At the DFT (r2SCAN) level, a free-standing 1.24 nm thick (100) film of CoSi2 [Fm-3m] (9 atomic layers, both faces Si-terminated, with 7.1 H atoms/nm² adsorbed in an ordered layer on the top face, 300 K, current along [011], by projection on atomic spheres) shows a ballistic conductance projected onto the H adsorbate, normalized to the total of 0.3 %.
At the r2SCAN ΔSCF on r2SCAN+rVV10 geometries level, a P atom (in Cl2P; bonded to 2 Cl, and to Ti of the surface) of reacted PCl3 (split into Cl2P (on Ti) and Cl (on Ti)) on pristine TiN (100) facet (coverage = 0.86/nm2) (remark: its lab check passed, but had no case like this; other products may be lower) shows a binding energy of the P 2p3/2 photoemission line (zero at the Fermi level, calibrated using one measured line) of 130.23 eV.
According to DFT (r2SCAN), an O atom (bonded to 3 Zn; 2.98 Å from the defect) at an O vacancy holding one H (charge -1; as H on metal; the missing O was bonded to 1 Ga and 3 Zn; nearest metals Zn at 1.8 Å, Zn at 1.9 Å, Zn at 1.9 Å, Ga at 2.3 Å and Zn at 3.2 Å) in gallium zinc oxide (amorphous, 1 Ga per 2 Zn) (remark: such values missed their lab check; a learned potential made the glass; metals trap two of the electrons, and in HSE06 such forms are almost never as stable as charge +1) has a ¹⁷O quadrupole coupling C_Q (eQV_zz/h) of 4.54 MHz and an electric field gradient asymmetry parameter of 0.77.
At the HISS level, an O vacancy with added H and F near the interface of monoclinic HfO2(001) on amorphous SiO2 (m-HfO<sub>2</sub> side of interface 1, defect-interface separation 0.2 Å) (remark: one site in one model; includes a wider rearrangement of the stack; the same calculation in HSE06 missed its lab check) shows a defect level (+2/0) measured from the valence band edge of monoclinic HfO<sub>2</sub> of 3.82 eV.
At the ωB97M-V/SMD//B3LYP-D4 with 12 explicit outer waters plus a DLPNO-CCSD(T) correction found without them level, the aqueous equilibrium [TiO(OH)4]²⁻ + C2H5NO2 ⇌ [TiO(C2H3NO2)(OH)2]²⁻ + 2 H2O (ligand, in any protonation state: acetohydroxamate) (remark: not checked against measurements, and ωB97M-V/SMD's mean absolute error on binding constants is 2.5 log units) shows a base-10 logarithm of the equilibrium constant at 25 °C of 9.6.
At the hybrid DFT (HSE06) level, interstitial Ti in rhombohedral LaAlO3 [R-3c] (remark: a lower state may be missing; less sure for a partly filled d or f shell; r2SCAN misplaces the host's 4f levels; the host's gap may be too narrow; this method missed its lab check) shows an E<sub>CBM</sub> - E(+/0) of 0.46 eV.
At the rev-vdW-DF2 level, SiF<sub>4</sub>* → SiF<sub>3</sub>* + F* on Si-terminated tetragonal WSi<sub>2</sub>(112) with 14.5 preadsorbed Si atoms/nm² (in-plane cell area 1.24 nm²) (remark: this method missed its lab check on clean surfaces' barriers; the surface itself rearranges; an adsorbed state may be short-lived; the barrier may be far too high, as the path may not begin at the reactant's lowest pose; the search may have missed a lower arrangement of the layer; DFT didn't follow the whole path) shows a reverse E<sub>a</sub> relative to isolated adsorbed products of 1.71 eV.
According to DFT (r2SCAN), Al diffusion by exchange with a vacancy in Mo<sub>3</sub>Si [Pm-3n] (Mo-site species + V_Mo pair, chemical-potential range cut off by elemental precipitation or spontaneous vacancies, stability against other compounds not imposed) (remark: this method missed its lab check; an upper bound; diffusion in real samples may be far faster) has an E<sub>a</sub> for diffusion, equilibrium c<sub>v</sub>, Mo-rich of 4.38 eV and an E<sub>a</sub> for diffusion, equilibrium c<sub>v</sub>, Si-rich of 3.94 eV.
According to harmonic transition-state theory on optB88-vdW//rev-vdW-DF2, the reaction Ti(N(CH3)2)3(Cp)* → Ti(N(CH3)2)2(Cp)* + N(CH3)2* on Si/Ti-terminated C54-TiSi2(131) (axes a < b < c) (remark: the same calculation in rev-vdW-DF2 missed its lab check on barriers) has a log10 of the backward rate constant in site⁻¹ s⁻¹ at 300 °C and unit coverages of -12.7 and a log10 of the reactive sticking coefficient at 300 °C of 0.0.
According to optB88-vdW//rev-vdW-DF2, the reaction Ru(Me-amd)2(CO)2* → Ru(Me-amd)2(CO)* + CO* on Ru(10-15) precovered with 5.9 Si per nm² (1.69 nm² cell, Me-amd: N,N'-dimethylacetamidinate) (remark: the same calculation in rev-vdW-DF2 missed its lab check on clean surfaces' barriers; no saddle, as the path falls straight to the products) has a top of the proposed energy profile, with the gas-phase reactant as the zero of energy of -2.64 eV.
At the HSE06 ΔSCF on r2SCAN geometries level, an O atom (neighbours Ga at 1.88 Å (which has 5 O), In at 2.08 Å (5 O), In at 2.10 Å (6 O)) in amorphous phase of In-Ga-Zn-O with 3:2:1 cation stoichiometry (quenched sample no. 8, free of defects) (remark: not checked against measurements; a learned potential made the glass) shows a XPS chemical shift ΔE<sub>b</sub> of the O 1s level relative to its mean in the defect-free film of -0.48 eV.
According to DFT (r2SCAN), an O atom (bonded to 1 In and 2 Ga; 3.39 Å from the defect) at interstitial H (charge -1; as a hydroxyl; nearest metals Ga at 2.4 Å, Ga at 2.6 Å, Ga at 2.7 Å, Ga at 2.7 Å and Ga at 2.8 Å) in indium gallium oxide (amorphous, 1 In per 5 Ga) (remark: not checked against measurements; a learned potential made the glass; metals trap two of the electrons, and in HSE06 such forms are almost never as stable as charge +1; without the cell's charged background, about 0.2 eV higher per unit of positive charge; with the core hole its sign may differ) has an initial-state O 1s core-level shift (CLS) from the mean O binding energy in the defect-free film of -0.21 eV and an initial-state O 1s core-level binding energy shift relative to the same atom in the defect-free structure of -0.01 eV.